coincidence interface of Mo(110) with Ru(0001), domain matching at 15:16 surface unit cells, 24.7° twist, Ru carrying strains of 3% and 0.9% / DFT-PBEsol (remark: the same calculation in r2SCAN missed its lab check; an idealized interface) / work of adhesion: 5.21 J/m²
the bcc Mo(110) / Al4-terminated Pnma Al3Ni(011) junction, listed from the bottom up, matched at 8:1 surface cells, strained by up to 2.2%, each crystal's close-packed rows turned from the last one's by 12° / RPBE (remark: the same calculation in r2SCAN missed its lab check; an idealized interface) / work of adhesion (between the lower Mo and the upper Al3Ni): 3.16 J/m²
bcc Mo(110) / D513 Pd2Al3(11-20) junction, stack given from the bottom upwards, 11:2 matched surface cells, coherency strain up to 0.6%, azimuthal misorientation 8° between successive crystals' close-packed rows / RPBE (remark: the same calculation in r2SCAN missed its lab check; an idealized interface) / work of adhesion (between the lower Mo and the upper Pd2Al3): 2.73 J/m²
interface formed by the (0001) surface of hcp ruthenium and the (111) surface of fcc rhodium, bottom-up, ≤ 0.3% lattice strain, aligned close-packed directions / DFT-r2SCAN (remark: this method missed its lab check; an idealized interface; it has moments that may be an artifact) / work of adhesion (between the lower Ru and the upper Rh): 5.08 J/m²
the Al-terminated θ-CuAl2(110) / 11 atomic planes of Ta-terminated rock-salt TaN(111) / Al-terminated θ-CuAl2(110) junction, listed from the bottom up, matched at 3:7:3 surface cells, strained by up to 2.1%, each crystal's close-packed rows turned from the last one's by 17° then 17° / DFT-PBEsol (remark: the same calculation in r2SCAN missed its lab check; an idealized interface; a lower structure may exist) / work of adhesion (between the TaN and the upper CuAl2): 3.77 J/m²
MnP-type NiSi(010) / one sheet of h-BN / MnP-type NiSi(010) junction, layers listed bottom up, coincidence at 3:16:3 surface cells, strain ≤ 2%, successive twists 10° then 10° between close-packed directions, zigzag direction for the 2D sheet / vdW-DF-cx (remark: the same calculation in r2SCAN missed its lab check; an idealized interface; a layer is distorted or partly rebuilt; a lower structure may exist) / work of adhesion (between the h-BN and the upper NiSi): 0.51 J/m²
contact between (111)-oriented fcc Al and (110)-oriented CsCl-type NiAl, stack given from the bottom upwards, 10:6 matched surface cells, coherency strain up to 0.7%, azimuthal misorientation 19° between successive crystals' close-packed rows / RPBE (remark: the same calculation in r2SCAN missed its lab check; an idealized interface) / work of adhesion (between the lower Al and the upper NiAl): 1.81 J/m²
RhAl(110) (CsCl-type) / TiN(111) (rock-salt, 7 atomic layers, N-terminated) / RhAl(110) (CsCl-type) stack, stack listed bottom to top, 6:10:6 surface unit cells, maximum strain 1.7%, twist between close-packed rows of successive crystals 19° then 19° / DFT-PBEsol (remark: the same calculation in r2SCAN missed its lab check; an idealized interface) / work of adhesion (between the TiN and the upper RhAl): 2.57 J/m²
the coincidence interface of Mo(001) with TiN(001), matched at 8:9 surface cells, rotated by 45°, TiN strained by -0.7% and -0.7% / RPBE (remark: the same calculation in r2SCAN missed its lab check; an idealized interface; a lower structure may exist) / work of adhesion: 1.66 J/m² / work of separation (each face keeping its interfacial atoms): 1.75 J/m²
Ti-terminated rock-salt TiN(111) / bcc W(110) junction, stack given from the bottom up, 9/10 in-plane cell matching, maximum strain 0.9%, parallel close-packed rows / DFT-PBEsol (remark: the same calculation in r2SCAN missed its lab check; an idealized interface) / work of adhesion (between the lower TiN and the upper W): 5.62 J/m²
the hcp Ru(0001) / R-3m CaSi2(11-20) junction, listed from the bottom up, matched at 32:3 surface cells, strained by up to 1.1%, each crystal's close-packed rows turned from the last one's by 16° / RPBE (remark: the same calculation in r2SCAN missed its lab check; an idealized interface; a lower structure may exist) / work of adhesion (between the lower Ru and the upper CaSi2): 2.55 J/m²
fcc Cu(111) / 1 atomic plane of bcc Mo(110) / fcc Cu(111) junction, bottom-up layer order, 10:8:10 surface meshes in the common cell, largest strain 1.1%, in-plane misorientation of close-packed rows 6° between layers 1 and 2 and 6° between layers 2 and 3, crystal axes of the two leads aligned / RPBE (remark: the same calculation in r2SCAN missed its lab check; an idealized interface) / work of adhesion (between the Mo and the upper Cu): 3.08 J/m²
C54 TiSi2(001) / 7 atomic planes of Ti-terminated rock-salt TiN(111) / C54 TiSi2(001) junction, bottom layer first, surface-cell ratio 3:7:3, strain ≤ 3%, close-packed rows twisted 18° at the lower interface and 18° at the upper, axes ordered a < b < c / DFT-PBEsol (remark: the same calculation in r2SCAN missed its lab check; an idealized interface) / work of adhesion (between the TiN and the upper TiSi2): 4.02 J/m²
fcc Ag(111) / fcc Cu(111) interface, stack given from the bottom upwards, 3:4 matched surface cells, coherency strain up to 0.3%, azimuthal misorientation 30° between successive crystals' close-packed rows / DFT-PBEsol (remark: the same calculation in r2SCAN missed its lab check; an idealized interface) / work of adhesion (between the lower Ag and the upper Cu): 2.21 J/m²
C54 TiSi2(001) / 4 atomic planes of hcp Ru(0001) / C54 TiSi2(001) junction, listed from the bottom up, matched at 1:3:1 surface cells, strained by up to 1.4%, close-packed rows parallel, with a the shortest axis and c the longest / DFT-PBEsol (remark: the same calculation in r2SCAN missed its lab check; an idealized interface) / work of adhesion (between the Ru and the upper TiSi2): 5.16 J/m²
fcc Cu(111) / fcc Rh(111) interface, stack given from the bottom upwards, 13:12 matched surface cells, coherency strain up to 1.1%, azimuthal misorientation 16° between successive crystals' close-packed rows / DFT-r2SCAN (remark: this method missed its lab check; an idealized interface; it has moments that may be an artifact) / work of adhesion (between the lower Cu and the upper Rh): 3.27 J/m²
L12 Al3Sc(111) / Si-terminated fluorite CoSi2(111) junction, stack given from the bottom upwards, 3:7 matched surface cells, coherency strain up to 0.3%, azimuthal misorientation 11° between successive crystals' close-packed rows / DFT-r2SCAN (remark: this method missed its lab check; an idealized interface) / work of adhesion (between the lower Al3Sc and the upper CoSi2): 2.31 J/m²
bcc W(110) / 4 atomic planes of bcc Ta(110) / hcp Ru(0001) junction, stack listed bottom to top, 5:5:6 surface unit cells, maximum strain 2.7%, twist between close-packed rows of successive crystals 0° then 19° / DFT-r2SCAN (remark: this method missed its lab check; an idealized interface) / work of adhesion (between the lower W and the Ta): 6.47 J/m² / work of adhesion (between the Ta and the upper Ru): 5.16 J/m²
(111) fcc Ir/(001) C49 ZrSi2 heterojunction, stack given from the bottom upwards, 17:4 matched surface cells, coherency strain up to 1.6%, azimuthal misorientation 11° between successive crystals' close-packed rows / DFT-r2SCAN (remark: this method missed its lab check; an idealized interface) / work of adhesion (between the lower Ir and the upper ZrSi2): 3.76 J/m²
fcc Ir(111)/TiN(111)/fcc Ir(111) junction with 7 atomic layers of Ti-terminated rock-salt TiN, written from the bottom layer up, lattice-matched with 16:13:16 surface cells, strains up to 0.5%, close-packed rows misoriented by 14° at the lower interface and 14° at the upper, upper lead a twin of the lower / DFT-r2SCAN (remark: this method missed its lab check; an idealized interface) / work of adhesion (between the TiN and the upper Ir): 5.82 J/m²
the Rh2Si-terminated MnP-type RhSi(101) / 7 atomic planes of N-terminated rock-salt TiN(111) / Rh2Si-terminated MnP-type RhSi(101) junction, listed from the bottom up, matched at 4:14:4 surface cells, strained by up to 3.8%, each crystal's close-packed rows turned from the last one's by 8° then 8°, the two leads aligned / DFT-PBEsol (remark: the same calculation in r2SCAN missed its lab check; an idealized interface; a lower structure may exist) / work of adhesion (between the TiN and the upper RhSi): 2.36 J/m²
CsCl-type RuAl(110) / 4 atomic planes of bcc Mo(110) / CsCl-type RuAl(110) junction, stacking listed from the bottom, 2:4:2 coincidence supercell, up to 3.5% strain, close-packed rows aligned / DFT-PBEsol (remark: the same calculation in r2SCAN missed its lab check; an idealized interface) / work of adhesion (between the Mo and the upper RuAl): 5.71 J/m²
the coincidence interface of Ru(0001) with Ti(0001), matched at 16:13 surface cells, rotated by 13.9°, Ti strained by 2.2% and 2.2% / DFT-r2SCAN (remark: this method missed its lab check; an idealized interface) / work of adhesion: 5.01 J/m²
fcc-Cu(111)/rs-TiN(001)/fcc-Cu(111) with a 4-atomic-layer TiN film, written from the bottom layer up, lattice-matched with 5:3:5 surface cells, strains up to 2.3%, close-packed rows misoriented by 14° at the lower interface and 14° at the upper, upper lead a twin of the lower / DFT-PBEsol (remark: the same calculation in r2SCAN missed its lab check; an idealized interface) / work of adhesion (between the TiN and the upper Cu): 1.46 J/m²